Calculated properties

Calculations on orthorhombic LaSc3 (space group Imm2) with r2SCAN meta-GGA yield a Re(ε) at 633 nm of -6.8 and an imaginary part of the dielectric function at 633 nm of 22.
Calculations on Ca2Pd5Sb2 (space group P4/mmm) with r2SCAN meta-GGA yield a Re(ε) at 633 nm of -1.5 and an imaginary part of the dielectric function at 633 nm of 15.
With r2SCAN meta-GGA, we obtain for SmNiGa (space group Pnma) a Re(ε) at 633 nm of -0.69 and an imaginary part of the dielectric function at 633 nm of 22.
Calculations on tetragonal BaAgInSn2 (space group I-4m2) with r2SCAN meta-GGA yield a Re(ε) at 633 nm of 6.1 and an imaginary part of the dielectric function at 633 nm of 27.
Calculations on orthorhombic In3Ga8Sn3 (space group Immm) with r2SCAN meta-GGA yield a Re(ε) at 633 nm of -40 and an imaginary part of the dielectric function at 633 nm of 32.
Calculations on ZrNi3Ga2 (space group P63/mmc) with r2SCAN meta-GGA yield a Re(ε) at 633 nm of 1.8 and an imaginary part of the dielectric function at 633 nm of 18.
Calculations on HfNb3Al2C2 (space group P3m1) with r2SCAN meta-GGA yield a Re(ε) at 633 nm of 4.5 and an imaginary part of the dielectric function at 633 nm of 17.
With r2SCAN meta-GGA, we obtain for monoclinic LaCoGa (space group P21/c) a Re(ε) at 633 nm of 6.1 and an imaginary part of the dielectric function at 633 nm of 22.
Calculations on monoclinic Zn6Ga5Al (space group C2/m) with r2SCAN meta-GGA yield a Re(ε) at 633 nm of -22 and an imaginary part of the dielectric function at 633 nm of 34.
Calculations on monoclinic AgGaSn (space group Cm) with r2SCAN meta-GGA yield a Re(ε) at 633 nm of -28 and an imaginary part of the dielectric function at 633 nm of 27.
Calculations on tetragonal Ti4NbIr5 (space group P4/mmm) with r2SCAN meta-GGA yield a Re(ε) at 633 nm of 15 and an imaginary part of the dielectric function at 633 nm of 29.
With r2SCAN meta-GGA, we obtain for rhombohedral LaMnPt2 (space group R-3m) a Re(ε) at 633 nm of 0.35 and an imaginary part of the dielectric function at 633 nm of 18.